Calculated properties

r²SCAN run on SrCu2GeSb2 (P-3m1, No. 164), -2% equibiaxial strain in (0001) finished: volume = 22.6 Å³/atom
PET-OMAD-S (machine-learned potential) run on Sn6Ge3Si5 (R3m) finished: volume = 26.4 Å³/atom
PET-MAD-S 1.6 (machine-learned potential) run on Si4Ge3Sn (Amm2), at 2 GPa finished: volume = 22.2 Å³/atom
SCAN+rVV10 run on YFe2C6 (P-31m) (remark: doubtful: the cell's symmetry or starting geometry may have kept it from a lower structure) finished: volume = 12.3 Å³/atom
DFT-LDA run on UIrSb (F-43m, No. 216) finished: volume = 22.6 Å³/atom
GGA-PBEsol run on Sn4Te3Se (Pm-3m) finished: volume = 29.6 Å³/atom
r²SCAN+D3(BJ) run on TiSn3SSe7 (Pm, No. 6), -1.6% equibiaxial strain in (001) finished: volume = 24.5 Å³/atom
GGA-PBEsol run on SrRuCuZn (R3m, No. 160) finished: volume = 20.7 Å³/atom
SevenNet-0 (machine-learned potential) run on ScCo2C (P6222, No. 180) finished: volume = 11.5 Å³/atom
PET-OMat-S (machine-learned potential) run on TiFeNiAl (F-43m) finished: volume = 12.5 Å³/atom
GGA-PBEsol run on MgCoIrSn (F-43m, No. 216), +3% equibiaxial strain in (110) finished: volume = 15.3 Å³/atom
MS1 run on Ti2V2Si4As3P (I4mm, No. 107) finished: volume = 14.7 Å³/atom